- amorphous In-Ga-Zn-O (In:Ga:Zn = 1:4:1), Ga atom (bonded to 4 O; 2.99 Å from the defect) at interstitial H (charge -1; as H on metal; nearest metals Ga at 1.8 Å, In at 1.9 Å, Ga at 2.8 Å, Ga at 3.0 Å and Zn at 3.2 Å): HSE06 on r²SCAN geometries (remark: such values missed their lab check; a learned potential made the glass; usually not the lowest form at this charge) ⁷¹Ga C_Q 15.6 MHz
- α-quartz SiO2 [P3221], Ge on Si's site next to Sn on Si's site, charge -1, spin 1/2, about C1 symmetry, nucleus: Si with 4 O at 1.58 to 1.63 Å, 3.34 Å from the atom with the most spin: r²SCAN on HSE06 geometries (remark: a lower, rearranged state exists) integrated spin magnetization in the atom's Voronoi volume 0.003 electrons
- gaseous Ti(SiH3)(NMe2)3⁻, doublet, anion of: tris(dimethylamido)(silyl)titanium: ωB97X-D3(BJ) lowest spin population (Hirshfeld) on an individual dimethylamide ligand 0.02, maximum integrated Hirshfeld spin density on one dimethylamino group 0.03
- single Ti impurity atom in fluorosilicate glass (FSG) (SiOF) with 7% F, charge +2, Fermi level at mid-gap, mean over cells' lowest sites: r²SCAN+rVV10 on r²SCAN geometries (remark: not checked against measurements; the glass is a bond-switching model) E_sol vs. bulk Ti 1.24 eV, solution energy relative to a free Ti atom -3.63 eV
- W(001)/orthorhombic Hf0.5Zr0.5O2/W(001) stack with 6.0 extra O atoms per nm², Zr atom (bonded to 6 O at 2.04 to 2.25 Å; 3.4 Å from the defect's centre; 3.1 Å into the orthorhombic Hf0.5Zr0.5O2 from the electrode's outer plane that the polarization points towards) at C on O's site (in the electrode's outer plane that the polarization points towards) in a stack: r²SCAN (remark: one small model of the interface; the stack has a lower, rebuilt form; atoms move off their sites) ground-state net Bader charge on the zirconium atom 2.60 e, screening charge (electrons gained) on the core-hole atom in bands within roughly 1 eV of EF 0.85
- SiF4* on rutile SnO2(110) fluorinated with 4.7 on-top and 4.7 bridging F per nm², coverage 0.78 per nm², intact: HSE06-D3//r²SCAN+rVV10 (remark: not checked against measurements; depends on the slab's thickness) adsorption energy, defined as E(adsorbate/surface) − E(surface) − E(free adsorbate) -0.34 eV
- Cl loss from adsorbed CoCl2 to give CoCl* and Cl* on the Al/Co termination of CoAl(110) after preadsorption of 5.5 C2H5/nm², 0.91 nm² cell: harmonic transition-state theory on optB88-vdW//rev-vdW-DF2 (remark: the same calculation in rev-vdW-DF2 missed its lab check on clean surfaces' barriers; the saddle has no imaginary mode on a rigid slab; the layer rearranges into a higher form than its reference, and a lower one may exist; the search may have missed a lower arrangement of the layer) decadic logarithm of the reactive sticking coefficient at 300 °C in the absence of blocking by the layer 0.0
- rhombohedral bismuth(III) selenide, iron interstitial: r²SCAN+rVV10 iron Bader net charge at a total defect charge of +3 1.06 e, iron Bader net charge at a total defect charge of +2 1.01 e
- CH2CCH2 on η2-CuAl(001), Al/Cu termination, axes chosen so that b < c < a: rev-vdW-DF2 change in zero-point vibrational energy (ZPVE) upon adsorption 0.07 eV, Bader charge on the adsorbate (net) -1.51 e, change in work function due to adsorption of one adsorbate per 1.23 nm² -0.01 eV, highest-frequency harmonic mode of the adsorbate 3008 cm-1
- intermediate of the gas-phase ligand exchange Nb(N(CH3)2)5 + Al(CH3)3 → Nb(N(CH3)2)4(CH3) + Al(N(CH3)2)(CH3)2, singlet, with both the old and the new bonds, off the path: ωB97X-D3(BJ) Al–N separation for the bond created by the reaction 1.94 Å, Mayer bond order (MBO) of the Al–N bond created during the reaction 0.57
- reaction of WCl4F2 with HF to form WCl3F3 and HCl in the gas phase: PBE0-D3(BJ)//ωB97X-D3(BJ) (remark: the same calculation in ωB97M-V missed its lab check on transition metals' reaction enthalpies) ΔH_rxn at 298 K -23.4 kJ/mol
- nitrogen-vacancy–hydrogen complex near the interface of Si3N4-capped polar GaN, 3.9 Å into the GaN from interface 1, the Ga face, (0001), of GaN against Si3N4: r²SCAN (remark: one site in one model; the passivant doesn't stay bonded at the defect; the same calculation in HSE06 missed its lab check) E(+2/0) − EV, with EV of GaN 1.48 eV